Simulation summary

We ran SevenNet-0+D3(BJ) (machine-learned potential) on GaAlN2 [#160] (R3m atomic arrangement with 25% mixed pairs) and found that its energy relative to the Pm order is 0.413 meV/atom.

We ran r2SCAN on MgZnO2 [#31] (remark: doubtful: it includes the strain energy of another functional's geometry) and found that its energy relative to the Pm order is -1.479 meV/atom.